Calculated properties

r²SCAN gives Ti4Cd3B6 in P-6m2 a bulk modulus of 150 GPa.
r²SCAN gives MnFe2Ru in P4/mmm a bulk modulus of 167 GPa.
r²SCAN predicts that MgB8H6 in C2/m has a bulk modulus of 26 GPa.
GGA-PBEsol gives Mn2VGa in Fm-3m a bulk modulus of 217 GPa.
r²SCAN gives RbK5Si6B18 in Cm a bulk modulus of 99 GPa.
r²SCAN predicts that Zr8NbPb3C6 in P63/mcm has a bulk modulus of 147 GPa.
r²SCAN gives Y2ScZrO5N in P1 a bulk modulus of 162 GPa.
r²SCAN predicts that Fe3CoIr2 in P-3m1 has a bulk modulus of 221 GPa.
r²SCAN gives Mn3B2 in Cmmm a bulk modulus of 137 GPa.
r²SCAN predicts that Ba8Ta7O24 in P3m1 has a bulk modulus of 130 GPa.
r²SCAN predicts that BaSr2Fe4Ru2Ge6 in I4/mmm has a bulk modulus of 63 GPa.
r²SCAN predicts that fluorite cadmium fluoride in Fm-3m has a bulk modulus of 113 GPa. Experimentally, it has a bulk modulus of 100.53 GPa (fluorite, 295 K, isothermal, ultrasonic pulse).
r²SCAN predicts that anti-Ruddlesden-Popper Ca4Sb2O in I4/mmm has a bulk modulus of 54 GPa.
r²SCAN predicts that Fe3Co3N2 in P321 has a bulk modulus of 196 GPa.
r²SCAN gives InAlTe3 in Cc a bulk modulus of 23 GPa.
r²SCAN predicts that WReCo2 in Amm2 has a bulk modulus of 250 GPa.